First-principles data

PET-OMAD-S+D3(BJ) (machine-learned potential) gives HgCdCl$_{2}$Br$_{2}$ in Pm an energy relative to the P21/m order with 0% unlike pairs of -0.238 meV/atom.
PBE predicts that ordered W$_{0.5}$Mo$_{0.5}$O$_{3}$ in Pm (remark: doubtful: it includes the strain energy of another functional's geometry) has an energy relative to the P21/m order with 0% unlike pairs of -2.238 meV/atom.